Task: estimate the r2SCAN shifted to the HSE06 gap result for InCr5Se8 (space group No. 12).
Answer: refractive index n (λ → ∞) 3.56, optical dielectric constant 12.7, n(589 nm) 3.56, long-wavelength refractive-index anisotropy 0.221, refractive-index anisotropy at 589 nm 0.889 and absorption threshold for vertical transitions at α = 1 μm⁻¹ 1.16 eV